monoclinic PbCdSr₂S₄ [P2/m] by hybrid DFT (HSE06) → calculated E_gap 2.3 eV
tetragonal MgBa₂S₂Br₂ [I4/mmm], (100) in-plane biaxial strain of -2% by DFT (r2SCAN) → calculated E_gap 3.0 eV
CdCuOS [P4/nmm] by hybrid DFT (HSE06) (remark: doubtful: it relaxed to a cell whose proportions differ from the given one's by over 8%) → calculated E_gap 0.0 eV
LaCr2Si2C [P4/mmm], +1% uniaxial strain along [001] by PBEsol+DMFT → calculated E_gap 0.0 eV
rhombohedral BaB₂GeO₆ [R-3] by HISS → calculated E_gap 7.1 eV
tetragonal Au₃RhV₄ [I4/mmm] by hybrid DFT (HSE06) → calculated E_gap 0.0 eV
triclinic ordered SiSbTe₀.₅Se₂.₅ [P1] by EV93 → calculated E_gap 0.8 eV
trigonal Hf₂ScN₃ [P-3m1] by hybrid DFT (HSE06) → calculated E_gap 0.0 eV
orthorhombic Al₂NP [Pmn2₁], using the Ga₂NP cell parameters by HISS → calculated E_gap 1.5 eV
tetragonal ordered In₀.₂₅Al₀.₇₅P [P-4m2], P = 0.5 GPa by SCAN+rVV10 → calculated E_gap 1.8 eV
monoclinic ordered Ba₂Si₀.₅Ge₀.₅Te₂Se₂ [Pm] by vdW-DF-cx → calculated E_gap 1.0 eV
trigonal ordered Rb₀.₅K₀.₅CuSe [P-3m1] by hybrid DFT (HSE06) → calculated E_gap 1.3 eV
rhombohedral ordered Ga₀.₆In₀.₄As₀.₈Sb₀.₂ [R3m] by DFT-PBEsol → calculated E_gap 0.0 eV
ilmenite SnCdO₃ [R-3] by RS-DDH → calculated E_gap 3.3 eV [experiment: band gap 3.07 eV (ilmenite)]
AgCd2InS4 [I-42m] by evGW0@PBEsol → calculated E_gap 1.6 eV
monoclinic PbSi₃C₃Sn [Pm], (001) in-plane biaxial strain of +2% by DFT (LDA) → calculated E_gap 0.0 eV